First-principles data

PBEsol (partly with r2SCAN force constants) + T-matrix and Boltzmann transport run on 4H-SiC (space group P63mc), Ca on C's site, 4H polytype, hexagonal (h) C site, charge +3, 1 unpaired electron, Ca relaxed off the site, no free-carrier scattering, 1e20 defects/cm³ (remark: the same calculation in r2SCAN missed its lab check on dopants that give free carriers; leaves out scattering by the defect's spin or reorientation; rough, as its electronic state depends on the k-points) finished: mode-averaged phonon scattering rate at 2 THz due solely to defect-induced mass disorder = 0.087 ns⁻¹, mode-averaged phonon scattering rate at 3 THz due solely to defect-induced mass disorder = 0.49 ns⁻¹, mode-averaged phonon scattering rate at 4 THz due solely to defect-induced mass disorder = 1.9 ns⁻¹, mode-averaged phonon scattering rate at 6 THz due solely to defect-induced mass disorder = 18 ns⁻¹, mode-averaged phonon scattering rate at 8 THz due solely to defect-induced mass disorder = 65 ns⁻¹, mode-averaged phonon scattering rate at 12 THz due solely to defect-induced mass disorder = 28 ns⁻¹
PBEsol (partly with r2SCAN force constants) + T-matrix and Boltzmann transport run on zinc oxide, Sb_Zn, net charge +2, 1 unpaired e⁻, 1E20 defects/cc, free-carrier scattering omitted (remark: the same calculation in r2SCAN missed its lab check on dopants that give free carriers; leaves out scattering by the defect's spin or reorientation; the longest shear waves are probably too slow) finished: mode-averaged phonon scattering rate at 0.5 THz due solely to defect-induced mass disorder = 0.0098 ns⁻¹, mode-averaged phonon scattering rate at 1 THz due solely to defect-induced mass disorder = 0.17 ns⁻¹